{"compound": "the reaction CO2* → CO* + O* on Si-terminated tetragonal WSi2(112)", "method": "optB88-vdW//rev-vdW-DF2", "remark": "not checked against measurements; the surface itself rearranges", "reaction energy (each species adsorbed separately) [eV]": -0.17}
{"compound": "the reaction AlClI3* → AlClI2* + I* on Al/Sc-terminated Al3Sc(111)", "method": "optB88-vdW//rev-vdW-DF2", "remark": "this method puts whole depositions too far uphill", "reaction energy (each species adsorbed separately) [eV]": -0.76}
{"compound": "Zn2SiO4 (amorphous)", "system": "reaction Zn-O + H2O → Zn-OH + H-O of one molecule with one Zn-O bond, one representative site: d(Zn–O) = 2.07 Å, attacked Zn neighbors 5 O, leaving O neighbors 1 Si + 3 Zn, ∠Zn–O–X = 96°, 117°, 121° from this bond", "method": "PBE0-D3(BJ) on r2SCAN+rVV10 geometries", "remark": "the same calculation in r2SCAN+rVV10 missed its lab check on reaction energies; a learned potential made the glass; other bonds change too; the search is unsure in glasses with a metal", "reaction energy (from the free gas and the empty glass, negative if favourable) [eV]": 0.25}
{"compound": "CHCC* fragmentation step giving CH* + C2* on an Mo(110) slab", "method": "rev-vdW-DF2", "remark": "not checked against measurements", "reaction energy (each species adsorbed separately) [eV]": -0.85}
{"compound": "w-CoO(0001) with a bridging OH density of 5.7 × 10¹⁴ cm⁻² (Co native oxide model)", "system": "reaction O-H* + HfCp(OMe)3 → O-Hf(OMe)3* + CpH (HfCp(OMe)3 = (cyclopentadienyl)trimethoxohafnium), 1.40 nm² periodic slab model", "method": "rev-vdW-DF2//r2SCAN+rVV10", "remark": "not checked against measurements; other bonds change too; this method nearly closes the oxide's gap", "reaction energy (from the separated reactants to the adsorbed products) [eV]": -1.86, "reaction energy (from the separated reactants to the separated products) [eV]": -1.46, "desorption energy of the gaseous product [eV]": 0.41}
{"compound": "reaction Ir(C2H4)2(acac)* + H* → Ir(C2H4)2* + Hacac* on Ir(111)", "system": "Hacac: acetylacetone (enol), acac: acetylacetonate", "method": "optB88-vdW//rev-vdW-DF2", "remark": "this method puts whole depositions too far uphill", "reaction energy (each species adsorbed separately) [eV]": -0.30}
{"compound": "pristine Ru(0001)", "system": "reaction Hf(NMe2)4 → C8H23HfN4* + H* (by C-H scission; Hf(NMe2)4 = tetrakis(dimethylamido)hafnium) at a full inhibitor layer of butanoic acid (bound by nPrCOOH → C4H7O2* + ½ H2; 6.3 per nm²), less one molecule per cell,, 1.57 nm² periodic slab model", "method": "optB88-vdW//r2SCAN+rVV10", "remark": "not checked against measurements; a product has no bond to the surface, and might desorb", "reaction energy (from the separated reactants to the adsorbed products) [eV]": 0.58}
{"compound": "pristine TiN(100)", "system": "reaction MoCl5 → MoCl5* (between the inhibitors) at a full inhibitor layer of methanethiol (bound by MeSH → CH3S* + ½ H2; 6.2 per nm²), 1.78 nm² periodic slab model", "method": "r2SCAN+rVV10", "remark": "not checked against measurements", "reaction energy (from the separated reactants to the adsorbed products) [eV]": -2.63}
{"compound": "mono-H-terminated Si(111), one H per top-layer Si", "system": "etch step (*Si)SiCl3 + Cl2(g) → *SiCl + SiCl4(g) (Cl2 breaking the last Si-Si back bond; once the site has reacted with 2 HCl), in-plane supercell area: 1.15 nm2", "method": "HSE06-D3(BJ)//r2SCAN+rVV10", "remark": "not checked against measurements", "reaction energy (from the separated reactants to the separated products) [eV]": -3.19}
{"compound": "amorphous Ta2O5 surface with an OH density of 4.7 nm⁻²", "system": "reaction [C2H5O]* + MoCl5 → Cl* + [C2H5O]MoCl4 at a full inhibitor layer of ethanol (bound by EtOH + OH* → C2H5O* + H2O; 4.7 per nm²), less one molecule per cell,, 1.27 nm² periodic slab model", "method": "optB88-vdW//r2SCAN+rVV10", "remark": "not checked against measurements; one patch of a glass that a learned potential made; the separated products may be too high; the slab has a lower form", "reaction energy (from the separated reactants to the separated products) [eV]": -0.23}
{"compound": "CH2CHCH* dissociation to CHCHCH* + H* on Si-terminated RhSi(011), a MnP-type structure indexed with b < a < c", "method": "rev-vdW-DF2", "remark": "not checked against measurements", "reaction energy (each species adsorbed separately) [eV]": 0.23}
{"compound": "the reaction SiClF3* → SiClF2* + F* on Si/Ti-terminated C54-TiSi2(131) (axes a < b < c)", "method": "optB88-vdW//rev-vdW-DF2", "remark": "not checked against measurements", "reaction energy (each species adsorbed separately) [eV]": -1.75}
{"compound": "amorphous HfO2 surface with an OH density of 6.7 nm⁻²", "system": "reaction [C2H3O2]* + Hf(MeCp)2Me2 → Me* + [C2H3O2]Hf(MeCp)2Me* (Hf(MeCp)2Me2 = dimethylbis(methylcyclopentadienyl)hafnium) at a full inhibitor layer of acetic acid (bound by AcOH + OH* → C2H3O2* + H2O; 6.7 per nm²), 1.19 nm² periodic slab model", "method": "HSE06-D3(BJ)//r2SCAN+rVV10", "remark": "not checked against measurements; one patch of a glass that a learned potential made; other bonds change too", "reaction energy (from the separated reactants to the adsorbed products) [eV]": 0.88}
{"compound": "amorphous SiO2 surface with an OH density of 4.1 nm⁻²", "system": "reaction MeSH → SMe* + H* (by S-H scission, opening one of the surface's Si-O bonds; MeSH = methanethiol), 1.45 nm² periodic slab model", "method": "rev-vdW-DF2//r2SCAN+rVV10", "remark": "not checked against measurements; one patch of a glass that a learned potential made; the slab has a lower form", "reaction energy (from the separated reactants to the adsorbed products) [eV]": 0.16}
{"compound": "Hf2Si2O5N2 (amorphous)", "system": "reaction Si-N + HF → Si-F + H-N of one molecule with one Si-N bond, at one 1.78 Å bond picked for a low transition state and for a low product, with the attacked Si bonded to 3 O and 1 N, and the leaving N to 3 Si at angles of 116° and 120° to the bond", "method": "rev-vdW-DF2 on r2SCAN+rVV10 geometries", "remark": "the same calculation in r2SCAN+rVV10 missed its lab check on reaction energies; a learned potential made the glass; the search is unsure in glasses with a metal; the molecule splits at another bond first", "reaction energy (from the free gas and the empty glass, negative if favourable) [eV]": -2.24}
{"compound": "amorphous Si3N4 with surface densities of 4.3 NH2 and 4.3 NH per nm²", "system": "reaction N-H* + HfCl4 → N-HfCl3* + HCl at a full inhibitor layer of 1,2-ethanedithiol (bound by ethanedithiol + NH2* → C2H5S2* + NH3; 3.4 per nm²), less one molecule per cell,, 1.16 nm² periodic slab model", "method": "ωB97M-V//r2SCAN+rVV10", "remark": "not checked against measurements; its edge-sharing tetrahedra may be unusually reactive; one patch of a glass that a learned potential made; other bonds change too; the reference layer relaxed to a lower form; the slab has a lower form", "reaction energy (from the separated reactants to the adsorbed products) [eV]": 0.14, "reaction energy (from the separated reactants to the separated products) [eV]": 0.18}